DFT results

According to PBE, BaFe9Ge2 (I41/amd, no. 141) has an average volume per atom of 14.3 A^3/atom. At the PBEsol level, NiFeTiO5 (Amm2) shows an average volume per atom of 10.3 A^3/atom. According to PET-OMat-S (machine-learned potential), CuZr (Pm-3m) has an average volume per atom of 17.4 A^3/atom. According to PBEsol, Al2NAs (Cm, no. 8) has an average volume per atom of 15.7 A^3/atom.